| Formula | Space group | System | Method | Result |
|---|---|---|---|---|
| Ba₂ZnPtO₆ | Fm-3m | - | r²SCAN | PDOS(EF) of barium 5d orbitals per eV per atom of Ba 0.070; PDOS(EF) of zinc 3d orbitals per eV per atom of Zn 0.014; PDOS(EF) of platinum 5d orbitals per eV per atom of Pt 0.96; PDOS(EF) of oxygen 2p orbitals per eV per atom of O 0.31 |
| Ti₅TaPt₂ | P-4m2 | - | r²SCAN | heat of formation -0.67 eV atom⁻¹ |
| BaCa2Zn3 | P4/mmm | - | r²SCAN | ωp 4.67 eV; r.m.s. Fermi speed 5.72 ×10⁵ m/s; ρ·λ 14.4 ×10⁻¹⁶ Ω m²; plasma frequency along the direction where it is lowest 3.66 eV; max. plasma freq. 5.10 eV; figure of merit ρλ along the optimal transport axis 12.2 ×10⁻¹⁶ Ω m² |
| Ba₂PdPt₃ | R-3m | - | r²SCAN | Vzz(Ba) -1.65 ×10²¹ V/m²; electric field gradient asymmetry η at the barium nucleus 0.00; magnitude of e²qQ/h at the Ba site 9.44 MHz; highest-frequency Ba NQR line 4.72 MHz; Vzz(Pd) -13.8 ×10²¹ V/m²; electric field gradient asymmetry η at the palladium nucleus 0.00 |
| Sc₃ZrCu₄ | P4/mmm | - | r²SCAN | avg. Bader vol. (Sc) 11.6 Å^3; avg. Bader vol. (Zr) 16.0 Å^3; avg. Bader vol. (Cu) 21.4 Å^3 |
| SrAg₂TiS₄ | I222 | - | r²SCAN | mean Bader charge on silver atoms 0.40 e; mean Bader charge on strontium atoms 1.60 e; mean Bader charge on titanium atoms 1.80 e; mean Bader charge on sulfur atoms -1.05 e |
| Ba₂In₂O₅ | Pmm2 | - | r²SCAN | G-modulus 49.3 GPa; modulus of elasticity in tension 128 GPa; Poisson ratio 0.30; crystal density 6.42 g/cm3; modulus of hydrostatic compression 107 GPa; AU 0.14 |
| La4RuPt | C2/c | 99Ru Mössbauer spectrum | r²SCAN | δ(Ru) relative to metallic Ru 0.24 mm/s; Ru quadrupole interaction eQV_zz -1.43 mm/s; Vzz(Ru) -18.5 ×10²¹ V/m²; electric field gradient asymmetry η at the ruthenium nucleus 0.55 |